First-principles data

Within LDA, I substituting for Se (site 2 of 3) in Mg2Hg2TeSe3 in R3m (1 in 12) (remark: doubtful: it includes the strain energy of another functional's geometry) is found to have a ΔE$_{sub}$ of 0.15 eV.
Within PET-OMAD-S (machine-learned potential), a C$_\text{B}$ center in dinickel boride in I4/mcm (1 in 8) is found to have a ΔE$_{sub}$ of 2.25 eV.
A Cl$_\text{O}$ center in orthorhombic mercury monoxide (1 in 16) was studied in PBE+D3(BJ) (remark: doubtful), where its ΔE$_{sub}$ equals 1.03 eV.
Ga substituting for Si in SnSi4Ge5 in I-4 (1 in 12) was studied in SevenNet-l3i5 (machine-learned potential), where its ΔE$_{sub}$ equals -0.08 eV.
A Ga$_\text{Mg}$ center in HgMgS$_{2}$ in R3m (1 in 7) was studied in PET-OMat-S (machine-learned potential), where its ΔE$_{sub}$ equals 1.74 eV.
An Al$_\text{Sn}$ center in SnTe$_{4}$Zr in P$\bar{3}$m1 (1 in 4) was studied in r2SCAN+D3(BJ), where its ΔE$_{sub}$ equals -0.51 eV.
A Bi$_\text{Te}$ center in magnesium telluride in Cmc2$_{1}$ (under +1.5% of biaxial strain in the (10-10) plane, 1 in 16) was studied in MS2 (remark: doubtful: it includes the strain energy of another functional's geometry), where its ΔE$_{sub}$ equals 2.91 eV.
Mn substituting for Ni in KNi2Se2 in I4/mmm (1 in 10) was studied in r²SCAN, where its ΔE$_{sub}$ equals -1.73 eV.
A Ge$_\text{In}$ center (site 1 of 4) in In$_{4}$SSe$_{3}$ in P3m1 (1 in 16) was studied in MACE-MPA-0 (machine-learned potential) (remark: doubtful: it includes the strain energy of another functional's geometry), where its ΔE$_{sub}$ equals 0.88 eV.
Within vdW-DF-cx, an Al$_\text{Ge}$ center (site 2 of 2) in C$_{2}$GeSn in P3m1 (1 in 8) (remark: doubtful: it includes the strain energy of another functional's geometry) is found to have a ΔE$_{sub}$ of -0.34 eV.
Within GGA-PBE, a Si$_\text{As}$ center (site 4 of 6) in Al$_{3}$As$_{6}$Ga$_{2}$In in P1 (1 in 12) is found to have a ΔE$_{sub}$ of 1.60 eV.
Within SevenNet-0+D3(BJ) (machine-learned potential), a Cl$_\text{Se}$ center (next to 3 Mo) in MoSe$_{4}$W in P$\bar{6}$m2 (under -1.6% of biaxial strain in the (0001) plane, 1 in 16) is found to have a ΔE$_{sub}$ of -0.28 eV.
Within PET-MAD-S 1.6 (machine-learned potential), a P$_\text{Se}$ center (site 1 of 6) in NbS$_{2}$Se$_{6}$W$_{3}$ in P3m1 (1 in 18) (remark: doubtful: it includes the strain energy of another functional's geometry) is found to have a ΔE$_{sub}$ of 0.92 eV.
In substituting for Zn in ZnCr2S4 in I41/amd (1 in 4) was studied in SevenNet-0 (machine-learned potential), where its ΔE$_{sub}$ equals 0.50 eV.
A Sb$_\text{Si}$ center in Al$_{2}$GeO$_{7}$Si in Cm (1 in 4) was studied in AM05 (remark: doubtful: it includes the strain energy of another functional's geometry), where its ΔE$_{sub}$ equals 6.91 eV.
A Zr$_\text{Y}$ center in lanthanum yttriate in P3m1 (1 in 6) was studied in GGA-PBEsol, where its ΔE$_{sub}$ equals 2.15 eV.
Br substituting for Se in beta-GaSe in P63/mmc (under +2.4% of biaxial strain in the (0001) plane, 1 in 16) was studied in PBE+D3(BJ) (remark: doubtful), where its ΔE$_{sub}$ equals 0.62 eV.
Sb substituting for Ge in Ni4GeSi3 in R3 (1 in 4) was studied in r²SCAN, where its ΔE$_{sub}$ equals 1.66 eV.
A Si$_\text{As}$ center (site 4 of 5) in Al$_{2}$As$_{5}$Ga$_{3}$ in Cm (1 in 15) was studied in PBE+D3(BJ) (remark: doubtful: it includes the strain energy of another functional's geometry), where its ΔE$_{sub}$ equals 1.45 eV.
Within MACE-MPA-0 (machine-learned potential), Na substituting for Rb in rock-salt RbH in Fm-3m (1 in 27) is found to have a ΔE$_{sub}$ of 0.37 eV.
Within GGA-PBEsol, a Cu$_\text{Ni}$ center in CoNiSi$_{4}$ in R$\bar{3}$m (1 in 4) is found to have a ΔE$_{sub}$ of 1.73 eV.
An As$_\text{Se}$ center in 1T-titanium(IV) selenide (1 in 18) was studied in PET-OMat-S (machine-learned potential) (remark: doubtful: it includes the strain energy of another functional's geometry), where its ΔE$_{sub}$ equals 1.55 eV.
Within GGA-PBE, an Al$_\text{Sn}$ center in GeSSnTe in R3m (1 in 7) is found to have a ΔE$_{sub}$ of 0.13 eV.
A Zr$_\text{W}$ center (next to 1 Ge and 9 Si) in GeSi$_{5}$W$_{3}$ in Fmm2 (1 in 9) was studied in GGA-PBE (remark: doubtful: it includes the strain energy of another functional's geometry), where its ΔE$_{sub}$ equals -0.07 eV.
A P$_\text{C}$ center in MAX-phase niobium gallium carbide (1 in 8) was studied in GGA-PBE, where its ΔE$_{sub}$ equals 1.47 eV.
A Zr$_\text{Gd}$ center in GdLiSe$_{2}$ in R$\bar{3}$m (1 in 7) was studied in PET-OMat-S (machine-learned potential), where its ΔE$_{sub}$ equals 1.44 eV.
Within r²SCAN, an In$_\text{Tl}$ center in alpha-elemental thallium (1 in 36) (remark: doubtful: it includes the strain energy of another functional's geometry) is found to have a ΔE$_{sub}$ of 0.08 eV.
Within GGA-PBE, a Ge$_\text{Si}$ center (10-fold site) in CoCuSi$_{4}$ in R$\bar{3}$m (under +4.5% of biaxial strain in the (0001) plane ({111} on the underlying cubic axes), 1 in 16) is found to have a ΔE$_{sub}$ of 0.36 eV.
A Si$_\text{Sb}$ center in AgCdSb in F$\bar{4}$3m (1 in 8) was studied in GGA-PBE (remark: doubtful), where its ΔE$_{sub}$ equals 1.04 eV.
Within PET-OMat-S (machine-learned potential), Ge substituting for P in wurtzite AlP in P63mc (1 in 18) is found to have a ΔE$_{sub}$ of 2.13 eV.
Within GGA-PBEsol, Mg substituting for Li in Li2CuP in P63/mmc (1 in 16) (remark: doubtful: it includes the strain energy of another functional's geometry) is found to have a ΔE$_{sub}$ of 0.82 eV.
F substituting for O (site 3 of 8) in SnSiO4 in P21 (1 in 16) was studied in GGA-PBEsol, where its ΔE$_{sub}$ equals 1.28 eV.